With r²SCAN+U, we obtain for orthorhombic BiMn<sub>2</sub>O<sub>6</sub>P (space group Pnma) a formation enthalpy of -2.16 eV atom⁻¹.

With DFT (r2SCAN), we obtain for orthorhombic BaCu<sub>5</sub>As<sub>3</sub> (barium copper arsenide) (space group Cmcm) an atomic volume of 17.2 A^3/atom.

With AFQMC on cohesion (with the RPA's size correction), we obtain for Cs2HgSnSe4 (space group I-42m) a cohesive energy from auxiliary-field quantum Monte Carlo of 2.865 eV atom⁻¹ and a proportion of the cohesion energy arising from correlation effects of 46 %.

With DFT (r2SCAN), we obtain for trigonal VFe<sub>3</sub>Si<sub>2</sub> (vanadium iron silicide) (space group P-3m1) a theoretical density of 7.07 g/cm3, a ΔE vs. competing phases of 18 meV/atom, an energy of cohesion of 4.99 eV atom⁻¹ and a density of states at the Fermi energy of 0.25 per eV per atom.

With r²SCAN+U, we obtain for Bi2WO6 (space group Aea2) a theoretical E<sub>g</sub>^dir of 2.63 eV.

Calculations on Cd3ZnTe4 (space group I-42m) with HSE06+D3 yield a total magnetic moment per atom of 0.00 μ_B/atom.

With DFT (r2SCAN), we obtain for Gd2S3-type yttrium(III) oxide a theoretical VBM–CBM gap of 3.30 eV. When Y2O3 (Ia-3) is measured, the band gap is 5.6 eV (approximate).

With HSE06+D3, we obtain for α-GeSe (space group Pnma) a theoretical VBM–CBM gap of 1.38 eV. In experiments on GeSe (Pnma), the band gap is 1.1 eV (orthorhombic distorted rocksalt).

With DFT (r2SCAN), we obtain for monoclinic YTi<sub>4</sub>N<sub>6</sub> (yttrium titanium nitride) (space group C2) a total magnetic moment per atom of 0.00 μ_B/atom.

With DFT (r2SCAN), we obtain for rhombohedral Mn-Pt-Al compound MnPt<sub>2</sub>Al<sub>4</sub> (space group R-3m) an atomic volume of 15.4 A^3/atom.

Calculations on the (310) surface of Mg3Ni (space group P42/mnm) (no spin) with DFT (r2SCAN) yield a workfunction of 3.67 eV.

With DFT (r2SCAN), we obtain for orthorhombic Sc<sub>3</sub>IrO (scandium iridium oxide) (space group Cmcm) a formation enthalpy of -1.78 eV atom⁻¹.

With hybrid DFT (HSE06), we obtain for monoclinic Lu<sub>2</sub>NiRhO<sub>6</sub> (lutetium nickel rhodium oxide) (space group P2<sub>1</sub>/c) a theoretical VBM–CBM gap of 1.23 eV.

Calculations on Y3Pd (space group Pnma) with DFT (r2SCAN) yield an atomic volume of 28.3 A^3/atom.

With r²SCAN+DMFT at 600 K with a fixed double counting, we obtain for hexagonal TiFeAs (titanium iron arsenide) (space group P-62m) a share of the density of states projected onto magnetic ions at the poorer gap edge in dynamical mean-field theory (0 if there is no gap or a wide band sets it) of 0.00 %.

With DFT (r2SCAN), we obtain for orthorhombic ZrFeSi (zirconium iron silicide) (space group Pnma) a total magnetic moment per atom of 0.67 μ_B/atom.

Calculations on hexagonal Cu-Sn compound Cu<sub>2</sub>Sn (space group P6<sub>3</sub>/mmc) with DFT (r2SCAN) yield an atomic volume of 15.6 A^3/atom.

Calculations on monoclinic SrBaSiO<sub>4</sub> (space group P2<sub>1</sub>/m) with DFT (r2SCAN) yield a formation enthalpy of -3.23 eV atom⁻¹.

Calculations on monoclinic V<sub>2</sub>Cr<sub>2</sub>C<sub>3</sub> (vanadium chromium carbide) (space group C2/m) with DFT (r2SCAN) yield an atomic volume of 9.8 A^3/atom.

With hybrid DFT (HSE06), we obtain for monoclinic TiSn<sub>9</sub>O<sub>20</sub> (titanium tin oxide) (space group C2/m) a theoretical VBM–CBM gap of 3.25 eV.

Calculations on the orthorhombic Tl<sub>4</sub>SeI<sub>2</sub>(021) surface (space group Cmce) with r²SCAN+rVV10 (remark: perhaps lowered by a distortion) yield a surface energy of 0.16 J m-2.

Calculations on the tetragonal calcium dioxide(001) surface (space group I4/mmm) with DFT (r2SCAN) yield a surface energy of 0.21 J m-2.

With DFT (r2SCAN), we obtain for hexagonal Zr-Rh-Sn compound ZrRhSn (space group P-62c) a formation enthalpy of -0.84 eV atom⁻¹.

Calculations on cubic Ti-V-Pd compound Ti<sub>2</sub>VPd (space group Fm-3m) with DFT (r2SCAN) yield a theoretical density of 6.81 g/cm3, a ΔE vs. competing phases of 89 meV/atom, an energy of cohesion of 4.80 eV atom⁻¹ and a density of states at the Fermi energy of 0.90 per eV per atom.